Computed values

According to LC-ωPBE-D3(BJ)/SMD//B3LYP-D4, Ge–H oxidation in GeH(SiH3)(OH)–H (SiGe cluster model) by H2O2(aq) (extra explicit H2O: 3, etchant: 1 mol/L, mechanism: one-step oxidation) (remark: this method missed its lab check; B3LYP-D4 and ωB97M-V disagree, so the saddle may be misplaced; ωB97M-V's barriers for Ge and SiGe are far above those from measured etch rates) has a Gibbs free energy barrier at 25 °C (largest rise from the reactants or any preceding minimum) of 186.9 kJ/mol and a log10 of the Eyring rate constant per bond (s⁻¹) at 25 °C and 1 M etchant of -20.0.
At the HSE06 on r²SCAN+rVV10 geometries level, non-polar orthorhombic (Pbcn) HfO2 with Sm on 6.25% of the cation sites and compensating vacancies on 1.56% of the O sites (stress-free, one quasi-random Hf30Sm2O63 cell) (remark: not checked against measurements) shows an energy relative to the polar orthorhombic Pca2_1 phase of 32.9 meV per formula unit.